Simulation summary

Formula, Symmetry, Method, Adiabatic-to-isothermal elastic relaxation strength at room temperature with the HSE06 hybrid functional [parts per thousand]
half-Heusler TiPtGe, #216, derived from first-order quasi-harmonic phonons in HSE06 (with r2SCAN's k-mesh correction), 9.39